First-principles data

* single F-for-O substitution in an amorphous oxide with cation composition In:Ga:Zn = 1:2:1, in place of an O atom that was bonded to Ga at 1.84 and 1.87 Å and Zn at 2.33 Å, Fermi level at the bottom of the conduction band, with 1/2 F₂ and 1/2 O₂ as references: DD-PBE0 (remark: a learned potential made the glass; not checked against measurements; one site in one model) charged-state formation energy (q = +1) -0.71 eV
* gaseous PtI3, name: platinum triiodide: ωB97M-V//ωB97X-D3(BJ) (remark: a ground state's spin is unsure) cation relaxation energy (E_rearranged − E_neutral geometry) -0.28 eV
* HfO2 in Pca21, C on O's site next to interstitial H, charge -3, at a 4-fold site of O, C1 symmetry, local vibrational mode: the 3rd highest of 4: DFT-r2SCAN harmonic vibrational frequency 1083 1/cm
* WCl3 in R-3: RPBE//rev-vdW-DF2 (remark: not checked against measurements; has imaginary modes; open d shells are described poorly without a U) harmonic-phonon reaction free energy for formation from solid W and Cl₂ gas (200 °C, 1 bar) -0.392 eV/atom, harmonic-phonon reaction free energy for formation from solid W and Cl₂ gas (300 °C, 1 bar) -0.334 eV/atom, harmonic-phonon reaction free energy for formation from solid W and Cl₂ gas (400 °C, 1 bar) -0.277 eV/atom
* α-alumina in R3̄c, Ge incorporated on the Al sublattice, charge 0, spin 1/2, about C3 symmetry, nucleus: Ge with 6 O at 1.97 to 2.12 Å, part of the defect and with the most spin: DFT-HSE06 (remark: this charge is never the stable one) ⁷³Ge quadrupolar coupling constant -13.2 MHz, EFG asymmetry (Vxx − Vyy)/Vzz 0.00, site spin magnetisation (Voronoi-cell integration) 0.391 electrons, Ns↑ − Ns↓ in the atom's PAW sphere 0.429 electrons, l = 1 component of the spin population in the atom's PAW sphere -0.004 electrons, Nd↑ − Nd↓ in the atom's PAW sphere -0.001 electrons
* rhombohedral antimony telluride in R3̄m, Ta incorporated on the Sb sublattice: DFT-HSE06 (remark: a further charge may be stable; a charge may not be stable; this method missed its lab check) highest stable charge state 2 e
* an O vacancy holding one H in amorphous InGaZnO4 of low density (5.53 g/cm³), charge 0, with H bonded to Ga at 1.67 Å, In at 2.00 Å, and 2.46 Å from the nearest O: DFT-r2SCAN (remark: a learned potential made the glass) QTAIM charge of H -0.48 e
* β-Si3N4 in P63/m, P on Si's site next to a vacancy of N, in its lowest form at each charge: DD-r2SCAN (remark: not checked against measurements) V_rel (q = +2, EF = VBM) -1.9 Å³, charge-state +2 relaxation volume, Fermi level pinned to the conduction band edge 2.6 Å³, ∂E^f/∂ε_biax, (001) plane, tensile ε > 0, q = +2, EF = VBM -88 meV/%, minimum ∂E_form/∂ε over orientations, uniaxial tension along [100] with lateral relaxation, charge state +2, Fermi level at Ev -93 meV/%, upper limit over orientations of the formation energy vs. tensile strain slope, uniaxial stress along [100], charge +2, Fermi energy at the valence band edge 74 meV/%
* 4H-silicon carbide, Li incorporated on the C sublattice, 4H phase, k site of the C sublattice, net charge +3, off-center relaxation of Li to a vacancy–interstitial-type geometry, N_def = 1 x 10^20 cm^-3, no phonon scattering by free electrons or holes: HSE06 (partly with r2SCAN force constants) + T-matrix and Boltzmann transport (remark: the same calculation in r2SCAN missed its lab check on dopants that give free carriers; from a small supercell, whose images affect the defect strongly) average mass-only phonon-defect scattering rate at 2 THz 0.0023 ns⁻¹, average mass-only phonon-defect scattering rate at 3 THz 0.011 ns⁻¹, average mass-only phonon-defect scattering rate at 4 THz 0.036 ns⁻¹, average mass-only phonon-defect scattering rate at 6 THz 0.19 ns⁻¹, average mass-only phonon-defect scattering rate at 8 THz 0.74 ns⁻¹, average mass-only phonon-defect scattering rate at 12 THz 1.4 ns⁻¹
* Ca-Ge co-doped wurtzite AlN with 4.17% Ca and 4.17% Ge on the cation sites, cell and ions relaxed to zero stress, one Al₄₄Ca₂Ge₂N₄₈ SQS cell, single ferroelectric domain: DFT-HSE06 (remark: not checked against measurements) stress-form piezoelectric constant (e33) 1.49 C/m2, stress-form piezoelectric constant (e31) -0.58 C/m2, stress-form piezoelectric constant (e15) -0.34 C/m2, piezoelectric modulus e31,f of a laterally clamped film -1.04 C/m2
* the gas-phase dissociation Ga(O2CH)2⁺ → Ga(O2CH)⁺ + O2CH: ωB97M-V//ωB97X-D3(BJ) (remark: not checked against measurements) dissociation energy at 0 K 4.58 eV
* reaction Al(hfac)(CH3)* → Al(CH3)* + hfac* on Ru(0001), hfac: hexafluoroacetylacetonate: RPBE//rev-vdW-DF2 (remark: this method puts whole depositions too far uphill) surface reaction energy ΔE, each adsorbate in its own cell 0.89 eV